First-principles data

## Ta3Ti3Ge4 [#38]
DFT (r2SCAN) results
colour CIELAB (L*): 76
colour CIELAB (a*): 1
colour CIELAB (b*): 3
colour CIELAB (C*): 3

## PuTb3Cs3S8 [#166]
r2SCAN+rVV10 results
site moments without 4f moments (Pu): 4.00 μB

## AuFr3Si4 [#59]
DFT (r2SCAN) results
energy above hull: 0.0 meV/atom
density: 5.47 g/cm³
formation energy with spin-orbit coupling: -0.187 eV/atom

## Bi4SnLa2 [#139]
r2SCAN+rVV10 results
states at the Fermi level per eV per atom of its element (La 5d): 0.46
states at the Fermi level per eV per atom of its element (La 4f): 0.18
states at the Fermi level per eV per atom of its element (Sn 5s): 0.090
states at the Fermi level per eV per atom of its element (Sn 5p): 0.78
states at the Fermi level per eV per atom of its element (Bi 6s): 0.038
states at the Fermi level per eV per atom of its element (Bi 6p): 0.43

## Zr3NiIr2Zn2Ga [Amm2]
DFT (r2SCAN) results
mean Bader charge (Zr): 1.67 e
mean Bader charge (Ni): -0.86 e
mean Bader charge (Ir): -1.92 e
mean Bader charge (Zn): -0.12 e
mean Bader charge (Ga): -0.07 e

## YCu11Zn [C2/m]
DFT (r2SCAN) results
resistivity times mean free path along worst axis: 16.5 ×10⁻¹⁶ Ω m²

## MoP2 [#12]
DFT (r2SCAN) results
formation energy: -0.52 eV per atom

## RbLiLa2S4 [Cmcm]
r2SCAN+rVV10 shifted to the HSE06 gap results
refractive index at 589 nm (along a): 2.33
refractive index at 589 nm (along b): 2.28
refractive index at 589 nm (along c): 2.32

## MnInCr2O6 [P1]
r2SCAN+U results
field gradient Vzz (Mn): -6.13 ×10²¹ V/m²
field gradient's asymmetry (Mn): 0.28
quadrupole coupling size (Mn): 48.9 MHz
highest NQR line (Mn): 14.5 MHz
field gradient Vzz (In): 8.31 ×10²¹ V/m²
field gradient's asymmetry (In): 0.94

## PaRb4O5 [#79]
DFT (r2SCAN) results
mean Bader basin volume (Rb): 26.3 Å³
mean Bader basin volume (Pa): 17.7 Å³
mean Bader basin volume (O): 18.0 Å³

## NbSm3O4S3 [#33]
DFT (r2SCAN) results
formation energy: -2.98 eV per atom

## TaAg3Se4 [#215]
r2SCAN+rVV10 results
distance to the next valence band: 0.00 eV

## Ba4B8TeO19 [Cc]
DFT (r2SCAN) results
volume: 11.4 Å³ per atom

## NiMgY2 [#123]
DFT (r2SCAN) results
unscreened plasma energy of free electrons: 4.13 eV
least unscreened plasma energy over polarisations: 3.42 eV
lowest plasmon: 12.02 eV
plasmonic quality −ε1/ε2 at 633 nm: 0.12
sunlight absorbed by an opaque piece: 41 %
daylight through a 10 nm film: 30 %

## AuSbTe2 [#166]
r2SCAN+rVV10 results
resistivity times mean free path along worst axis: 13.9 ×10⁻¹⁶ Ω m²

## Co2YBaO5 [#1]
r2SCAN+U results
mean Bader basin volume (Ba): 21.6 Å³
mean Bader basin volume (Y): 12.0 Å³
mean Bader basin volume (Co): 9.2 Å³
mean Bader basin volume (O): 12.4 Å³

## Bi2Pb3S6 [#12]
r2SCAN shifted to the HSE06 gap with spin–orbit coupling results
refractive index at long wavelengths: 3.89
electronic permittivity: 15.1
refractive index at 589 nm: 4.49
birefringence at long wavelengths: 0.571
birefringence at 589 nm: 0.441
onset of direct absorption at 1 per μm: 0.87 eV

## Sr4AgZn3 [Pmm2]
DFT (r2SCAN) results
electrons per atom (filled shells, Ag 4d): 9.9
band centre from the Fermi level (filled shells, Ag 4d): -5.14 eV
electrons per atom (filled shells, Zn 3d): 10
band centre from the Fermi level (filled shells, Zn 3d): -7.38 eV

## Nb4Mn6MgO18 [#143]
hybrid DFT (HSE06) results
calculated band gap: 1.33 eV

## ZrRhSr2O6 [#225]
DFT (r2SCAN) results
colour CIELAB (L*): 46
colour CIELAB (a*): -2
colour CIELAB (b*): -1
colour CIELAB (C*): 2

## AlAg2LiF6 [#225]
r2SCAN shifted to the HSE06 gap results
onset of direct absorption at 10 per μm: 7.04 eV
direct absorption at 589 nm: 0.00 per μm
efficiency of an ideal solar cell 0.5 μm thick by direct absorption: 0.0 %

## Sn2ZnAu2 [#11]
DFT (r2SCAN) results
bulk modulus: 75 GPa

## Hf2MnZn [P4/mmm]
DFT (r2SCAN) results
interband ε2 (0.5 eV): 63
interband ε2 (0.75 eV): 42
interband ε2 (1 eV): 25
interband ε2 (1.25 eV): 23
interband ε2 (1.5 eV): 22
interband ε2 (2 eV): 19

## SnGaSr2P [#11]
r2SCAN+rVV10 results
bulk modulus: 37 GPa